DFT results

amorphous SiO2 (densified), one CO molecule, at rest in the lowest-energy site of one cell, centered 2.85 Å from the nearest atom of the pristine glass, shortest contact C–O 2.77 Å by r2SCAN+rVV10 (remark: the glass is a bond-switching model) => net charge of the molecule from Bader analysis -0.01 e, molecular bond length 1.139 Å, greatest distance moved by any atom of the glass 0.06 Å, glass deformation energy E_def 0.01 eV